bare Rh(111), surface Rh atom (bonded to H and 9 Rh, and to C and Pt of the adsorbate; 0.1 Å above the adsorbate-free surface's top heavy atom) beside intact adsorbed Pt(MeCp)Me3, coverage 1.01 per nm² / PBEsol ΔSCF on r2SCAN+rVV10 geometries (remark: its lab check passed, but had no case like this; partly dissociated, with a bond stretched by over 18%) / BE(Rh 3d5/2) relative to the Fermi edge with single-line experimental calibration: 307.12 eV / Rh 3d5/2 core-level shift with respect to the substrate line: -0.09 eV